First-principles data

| crystal | symmetry | theory | remark | result |
|---|---|---|---|---|
| LaMgInTe3 | Cmcm | r2SCAN+rVV10 shifted to the HSE06 gap | - | theoretical absorption edge offset above Eg 0.56 eV; direct absorption onset at α = 10 μm⁻¹ 2.62 eV; α at 589 nm (direct transitions only) 0.49 per μm; maximum theoretical PV efficiency for a 0.5-micrometer-thick absorber (direct absorption only) 13.8 % |
| rhombohedral Li₂TlIO₆ | R3 | r2SCAN shifted to the HSE06 gap | - | theoretical absorption edge offset above Eg 0.58 eV; direct absorption onset at α = 10 μm⁻¹ 3.75 eV; α at 589 nm (direct transitions only) 0.00 per μm; maximum theoretical PV efficiency for a 0.5-micrometer-thick absorber (direct absorption only) 5.3 % |
| TlIn5S6 | P21/m | r2SCAN+rVV10 shifted to the HSE06 gap | - | theoretical absorption edge offset above Eg 0.41 eV; direct absorption onset at α = 10 μm⁻¹ 2.86 eV; α at 589 nm (direct transitions only) 1.9 per μm; maximum theoretical PV efficiency for a 0.5-micrometer-thick absorber (direct absorption only) 20.2 % |
| Nd3AgSiSe7 | P63 | r2SCAN+rVV10 shifted to the HSE06 gap | 4f levels left out | theoretical absorption edge offset above Eg 0.52 eV; direct absorption onset at α = 10 μm⁻¹ 3.20 eV; α at 589 nm (direct transitions only) 0.00 per μm; maximum theoretical PV efficiency for a 0.5-micrometer-thick absorber (direct absorption only) 8.7 % |
| monoclinic Tl₃Nd₂HoS₆ | C2/m | r2SCAN+rVV10 shifted to the HSE06 gap | 4f levels left out | theoretical absorption edge offset above Eg 0.85 eV; direct absorption onset at α = 10 μm⁻¹ 3.73 eV; α at 589 nm (direct transitions only) 0.00 per μm; maximum theoretical PV efficiency for a 0.5-micrometer-thick absorber (direct absorption only) 3.1 % |
| monoclinic KZnPdCl₆ | C2 | r2SCAN+rVV10 shifted to the HSE06 gap | - | theoretical absorption edge offset above Eg 0.06 eV; direct absorption onset at α = 10 μm⁻¹ 3.05 eV; α at 589 nm (direct transitions only) 1.1 per μm; maximum theoretical PV efficiency for a 0.5-micrometer-thick absorber (direct absorption only) 10.8 % |
| monoclinic Tl₂SrPuCl₈ | P2/m | r2SCAN+rVV10 shifted to the HSE06 gap | - | theoretical absorption edge offset above Eg 0.09 eV; direct absorption onset at α = 10 μm⁻¹ 4.85 eV; α at 589 nm (direct transitions only) 3.8 per μm; maximum theoretical PV efficiency for a 0.5-micrometer-thick absorber (direct absorption only) 27.5 % |
| rhombohedral Na₃Cr₃TiS₈ | R3̄m | r2SCAN shifted to the HSE06 gap | - | theoretical absorption edge offset above Eg 0.03 eV; direct absorption onset at α = 10 μm⁻¹ 1.90 eV; α at 589 nm (direct transitions only) 19 per μm; maximum theoretical PV efficiency for a 0.5-micrometer-thick absorber (direct absorption only) 26.8 % |
| rhombohedral Na₄HgAs₂ | R3̄m | r2SCAN+rVV10 shifted to the HSE06 gap | - | theoretical absorption edge offset above Eg 0.63 eV; direct absorption onset at α = 10 μm⁻¹ 2.49 eV; maximum theoretical PV efficiency for a 0.5-micrometer-thick absorber (direct absorption only) 18.0 % |
| monoclinic GaSbTe₃ | P2₁/m | r2SCAN+rVV10 shifted to the HSE06 gap | - | theoretical absorption edge offset above Eg 0.20 eV; direct absorption onset at α = 10 μm⁻¹ 0.92 eV; α at 589 nm (direct transitions only) 29 per μm; maximum theoretical PV efficiency for a 0.5-micrometer-thick absorber (direct absorption only) 14.0 % |
| monoclinic InGa₂AlSe₆ | C2/c | r2SCAN+rVV10 shifted to the HSE06 gap | - | theoretical absorption edge offset above Eg 0.17 eV; direct absorption onset at α = 10 μm⁻¹ 2.34 eV; α at 589 nm (direct transitions only) 7.1 per μm; maximum theoretical PV efficiency for a 0.5-micrometer-thick absorber (direct absorption only) 27.6 % |
| Ca3MgTe4 | P4/mmm | r2SCAN shifted to the HSE06 gap with spin–orbit coupling | - | theoretical absorption edge offset above Eg 0.66 eV; direct absorption onset at α = 10 μm⁻¹ 3.42 eV; α at 589 nm (direct transitions only) 0.027 per μm; maximum theoretical PV efficiency for a 0.5-micrometer-thick absorber (direct absorption only) 9.8 % |
| orthorhombic Tl₂PtF₅ | Immm | r2SCAN shifted to the HSE06 gap | - | theoretical absorption edge offset above Eg 0.01 eV; direct absorption onset at α = 10 μm⁻¹ 2.59 eV; α at 589 nm (direct transitions only) 0.00 per μm; maximum theoretical PV efficiency for a 0.5-micrometer-thick absorber (direct absorption only) 10.9 % |
| monoclinic K₃BiPu₂Se₆ | C2/m | r2SCAN+rVV10 shifted to the HSE06 gap | - | theoretical absorption edge offset above Eg 0.15 eV; direct absorption onset at α = 10 μm⁻¹ 4.13 eV; α at 589 nm (direct transitions only) 0.00 per μm; maximum theoretical PV efficiency for a 0.5-micrometer-thick absorber (direct absorption only) 6.1 % |
| monoclinic Ba₂OsO₅(OH) | Cm | r2SCAN shifted to the HSE06 gap | - | theoretical absorption edge offset above Eg 0.04 eV; direct absorption onset at α = 10 μm⁻¹ 2.33 eV; α at 589 nm (direct transitions only) 2.5 per μm; maximum theoretical PV efficiency for a 0.5-micrometer-thick absorber (direct absorption only) 23.5 % |
| tetragonal Ag₂IrF₆ | P4₂/mnm | r2SCAN shifted to the HSE06 gap | - | theoretical absorption edge offset above Eg 0.16 eV; direct absorption onset at α = 10 μm⁻¹ 3.13 eV; α at 589 nm (direct transitions only) 0.40 per μm; maximum theoretical PV efficiency for a 0.5-micrometer-thick absorber (direct absorption only) 9.4 % |
| monoclinic K₂Bi₂SnS₆ | C2/m | r2SCAN+rVV10 shifted to the HSE06 gap | - | theoretical absorption edge offset above Eg 0.40 eV; direct absorption onset at α = 10 μm⁻¹ 3.28 eV; α at 589 nm (direct transitions only) 0.00 per μm; maximum theoretical PV efficiency for a 0.5-micrometer-thick absorber (direct absorption only) 10.9 % |
| orthorhombic BaGdAgS₃ | Cmcm | r2SCAN+rVV10 shifted to the HSE06 gap | - | theoretical absorption edge offset above Eg 0.52 eV; direct absorption onset at α = 10 μm⁻¹ 3.66 eV; α at 589 nm (direct transitions only) 0.00 per μm; maximum theoretical PV efficiency for a 0.5-micrometer-thick absorber (direct absorption only) 3.9 % |
| orthorhombic Rb₃NbPo₂Se₂ | Fmm2 | r2SCAN shifted to the HSE06 gap with spin–orbit coupling | - | theoretical absorption edge offset above Eg 0.03 eV; direct absorption onset at α = 10 μm⁻¹ 2.16 eV; α at 589 nm (direct transitions only) 9.0 per μm; maximum theoretical PV efficiency for a 0.5-micrometer-thick absorber (direct absorption only) 30.4 % |
| Li6CaAmO6 | P-31c | r2SCAN shifted to the HSE06 gap | - | theoretical absorption edge offset above Eg 0.17 eV; direct absorption onset at α = 10 μm⁻¹ 4.67 eV; α at 589 nm (direct transitions only) 0.00 per μm; maximum theoretical PV efficiency for a 0.5-micrometer-thick absorber (direct absorption only) 8.0 % |
| monoclinic As₂TeSeI₂ | Pm | r2SCAN+rVV10 shifted to the HSE06 gap | - | theoretical absorption edge offset above Eg 0.08 eV; direct absorption onset at α = 10 μm⁻¹ 1.91 eV; α at 589 nm (direct transitions only) 24 per μm; maximum theoretical PV efficiency for a 0.5-micrometer-thick absorber (direct absorption only) 28.6 % |
| orthorhombic LiAcTh₂N₄ | Cmcm | r2SCAN shifted to the HSE06 gap with spin–orbit coupling | - | theoretical absorption edge offset above Eg 0.82 eV; direct absorption onset at α = 10 μm⁻¹ 3.29 eV; α at 589 nm (direct transitions only) 1.5 per μm; maximum theoretical PV efficiency for a 0.5-micrometer-thick absorber (direct absorption only) 13.7 % |
| monoclinic NaInSn₂Br₈ | P2/m | r2SCAN+rVV10 shifted to the HSE06 gap | - | theoretical absorption edge offset above Eg 0.28 eV; direct absorption onset at α = 10 μm⁻¹ 2.64 eV; α at 589 nm (direct transitions only) 0.00 per μm; maximum theoretical PV efficiency for a 0.5-micrometer-thick absorber (direct absorption only) 12.4 % |
| rhombohedral Tl₂HgNpBr₆ | R3 | r2SCAN+rVV10 shifted to the HSE06 gap | - | theoretical absorption edge offset above Eg 0.15 eV; direct absorption onset at α = 10 μm⁻¹ 3.44 eV; α at 589 nm (direct transitions only) 0.00 per μm; maximum theoretical PV efficiency for a 0.5-micrometer-thick absorber (direct absorption only) 13.2 % |